When a Ga atom (bonded to 4 O; 2.62 Å from the defect) at interstitial H (charge +1; as a hydroxyl; nearest metals Ga at 2.4 Å, Ga at 2.6 Å, In at 2.7 Å, In at 2.8 Å and Ga at 2.9 Å) in amorphous InGaZnO4 (cooled at 270 K/ps) is calculated with LAK on r2SCAN geometries (remark: such values missed their lab check; a learned potential made the glass), the quadrupole coupling C_Q of ⁷¹Ga is 21.4 MHz.